Calculated properties

Crystal & Symmetry & Functional & Mean atomic volume [Å³/atom] \\
\hline
AlB2As3 & P-6m2 & PBE+D3(BJ) & 17.5 \\